Calculated properties

Formula	System	Theory	Remark	Result
6-atom Re cluster on the Co(0001) surface	lowest form found, unreacted with the surface	r2SCAN+rVV10	this method missed its lab check; a larger cell may hold a lower, longer shape	binding energy per atom against isolated adatoms (positive if bound) 1.80 eV; energy per atom relative to the bulk metal 1.85 eV; binding energy per atom against free atoms (positive if bound) 6.11 eV; energy to split into adsorbed clusters of 4 and 2 atoms 2.70 eV; energy to split into adsorbed clusters of 3 and 3 atoms 3.06 eV
4-atom Co cluster on the β-Si3N4(10-10) surface terminated by 4.5 NH2 and 4.5 NH per nm²	lowest form found, unreacted with the surface	HSE06+D3(BJ)//r2SCAN+rVV10	the same calculation in r2SCAN+rVV10 missed its lab check; may include a change of the surface itself; an atom lies within the surface	binding energy per atom against isolated adatoms (positive if bound) 0.86 eV
W_3 on Si(100)-(2×1) fully terminated by H at one H per dimer atom	lowest form found, including any reaction with the surface	PBEsol	the same calculation in r2SCAN+rVV10 missed its lab check; an atom lies within the surface; includes the cost of raising sunken adatoms to the surface; it reacts with the surface, and a lower structure may well be missing	binding energy per atom against isolated adatoms (positive if bound) 0.75 eV
Mg_2 cluster on 1L-MoSe2	lowest form found, unreacted with the surface	rev-vdW-DF2	the same calculation in r2SCAN+rVV10 missed its lab check; a cluster changed between flat and heaped in this method	binding energy per atom against isolated adatoms (positive if bound) 0.13 eV; energy to detach one atom as an isolated adatom 0.26 eV; energy per atom relative to the bulk metal 0.89 eV; binding energy per atom against free atoms (positive if bound) 0.49 eV
6-atom Ir cluster on the hydroxylated α-Al2O3(0001) surface (bridging OH density 15.3 nm⁻²)	lowest form found, unreacted with the surface	PBEsol	the same calculation in r2SCAN+rVV10 missed its lab check; the intact adatom is only metastable	binding energy per atom against isolated adatoms (positive if bound) 3.48 eV; energy to detach one atom as an isolated adatom 5.14 eV
Pt5 cluster adsorbed on clean TiC(100)	lowest form found, unreacted with the surface	RPBE	the same calculation in r2SCAN+rVV10 missed its lab check; a larger cell may hold a lower, longer shape	binding energy per atom against isolated adatoms (positive if bound) 0.54 eV; energy to detach one atom as an isolated adatom 1.05 eV; energy per atom relative to the bulk metal 0.35 eV; binding energy per atom against free atoms (positive if bound) 4.47 eV; energy to split into adsorbed clusters of 3 and 2 atoms 1.16 eV
Al6 cluster adsorbed on clean TaC(100)	lowest form found, unreacted with the surface	RPBE	the same calculation in r2SCAN+rVV10 missed its lab check	binding energy per atom against isolated adatoms (positive if bound) 0.34 eV; energy per atom relative to the bulk metal 0.16 eV; binding energy per atom against free atoms (positive if bound) 2.99 eV; energy to split into adsorbed clusters of 4 and 2 atoms 0.16 eV; energy to split into adsorbed clusters of 3 and 3 atoms 0.38 eV
W_4 on H-terminated α-cristobalite SiO2(101) (Si-H density 4.9 nm⁻²)	lowest form found, unreacted with the surface	PBEsol	the same calculation in r2SCAN+rVV10 missed its lab check; rests on an intact structure that is metastable against reacting with the surface	binding energy per atom against isolated adatoms (positive if bound) 4.08 eV; energy per atom relative to the bulk metal 4.56 eV; binding energy per atom against free atoms (positive if bound) 4.59 eV
a 3-atom Nb cluster on bare θ-TaN(0001), ending in Ta	lowest form found, unreacted with the surface	PBEsol	the same calculation in r2SCAN+rVV10 missed its lab check	binding energy per atom against isolated adatoms (positive if bound) 0.60 eV; energy to detach one atom as an isolated adatom 0.66 eV; energy per atom relative to the bulk metal 0.50 eV
a 2-atom Fe cluster on bare GaN(10-10)	lowest form found, unreacted with the surface	PBEsol	the same calculation in r2SCAN+rVV10 missed its lab check; the intact adatom is only metastable	binding energy per atom against isolated adatoms (positive if bound) 0.86 eV; energy to detach one atom as an isolated adatom 1.73 eV
2-atom Sb cluster on TiN(111) capped by 1 ML NH occupying the N sites of the following layer	lowest form found, unreacted with the surface	r2SCAN+rVV10	this method missed its lab check; the intact adatom is only metastable; an idealized termination	binding energy per atom against isolated adatoms (positive if bound) 1.18 eV; energy to detach one atom as an isolated adatom 2.35 eV
adsorbed 3-atom Ag cluster on hydroxylated monoclinic-phase HfO2(-111) carrying 2.3 terminal and 2.3 bridging OH per nm²	lowest form found, unreacted with the surface	PBEsol	the same calculation in r2SCAN+rVV10 missed its lab check	binding energy per atom against isolated adatoms (positive if bound) 0.96 eV; energy to detach one atom as an isolated adatom 0.86 eV; energy per atom relative to the bulk metal 1.48 eV; binding energy per atom against free atoms (positive if bound) 1.61 eV
a 2-atom Ta cluster on monolayer 1T-PtSe2	lowest form found, including any reaction with the surface	PBEsol	the same calculation in r2SCAN+rVV10 missed its lab check; an atom lies within the surface; it reacts with the surface, and a lower structure may well be missing	binding energy per atom against isolated adatoms (positive if bound) 0.59 eV
a 6-atom Pd cluster on monolayer 1T-HfS2	lowest form found, unreacted with the surface	rev-vdW-DF2	the same calculation in r2SCAN+rVV10 missed its lab check; a larger cell may hold a lower, longer shape	binding energy per atom against isolated adatoms (positive if bound) -0.28 eV; energy to detach one atom as an isolated adatom -0.51 eV; energy per atom relative to the bulk metal 0.90 eV; binding energy per atom against free atoms (positive if bound) 3.12 eV; energy to split into adsorbed clusters of 3 and 3 atoms -0.51 eV
Fe4 cluster adsorbed on clean MgO(100)	lowest form found, unreacted with the surface	r2SCAN+rVV10	this method missed its lab check; a larger cell may hold a lower, longer shape	binding energy per atom against isolated adatoms (positive if bound) 0.85 eV; energy to detach one atom as an isolated adatom 1.80 eV; energy per atom relative to the bulk metal 2.32 eV; binding energy per atom against free atoms (positive if bound) 2.56 eV; energy to split into adsorbed clusters of 2 and 2 atoms 2.42 eV